Computed values

crystal, space group, case, method, result
Al4CuNi2Ir, Pmm2, "neutral Ir vacancy (next to 8 Al, 3 Cu and 3 Ir), 32-atom supercell", r2SCAN+rVV10, electronic density of states near the Fermi level (within about 0.4 eV) 0.321 states/eV per atom
BiAgLa2, P4/mmm, "neutral Ag-on-La antisite defect, 32-atom supercell", MS0, electronic density of states near the Fermi level (within about 0.4 eV) 0.756 states/eV per atom
Zn2Sc, P63/mmc, "Mg at the Zn position (6-fold site), substituted fraction x = 1/24", PBEsol, electronic density of states near the Fermi level (within about 0.4 eV) 0.867 states/eV per atom
WTa2Ge3Si3, C2, "neutral Si-on-Ge antisite defect (14-fold site), 27-atom supercell", PBEsol, electronic density of states near the Fermi level (within about 0.4 eV) 0.304 states/eV per atom
GaY8Ge3Te4, R-3m, "neutral Te-on-Y antisite defect (next to 3 Ge and 3 Te), 32-atom supercell", PBEsol, electronic density of states near the Fermi level (within about 0.4 eV) 0.406 states/eV per atom
NbW2Pt2Si6, Cm, -, LDA, electronic density of states near the Fermi level (within about 0.4 eV) 0.453 states/eV per atom
AlAu2Ba6, Fmmm, -, WC, electronic density of states near the Fermi level (within about 0.4 eV) 0.826 states/eV per atom
YRh3Sn2, P6mm, "Zn substituting for Sn, 1 in 12", r2SCAN+SOC, electronic density of states near the Fermi level (within about 0.4 eV) 0.366 states/eV per atom
rock salt zirconium carbide, -, -, WC, electronic density of states near the Fermi level (within about 0.4 eV) 0.168 states/eV per atom
Ti2SiGe3, C222, -, r2SCAN+SOC, electronic density of states near the Fermi level (within about 0.4 eV) 0.363 states/eV per atom
Cu5Zr, P6/mmm, -, r2SCAN, electronic density of states near the Fermi level (within about 0.4 eV) 0.670 states/eV per atom
Ti11SbAl4C8, Aem2, large pair separation, r2SCAN, electronic density of states near the Fermi level (within about 0.4 eV) 0.332 states/eV per atom; pair association energy (negative favors association) 0.208 eV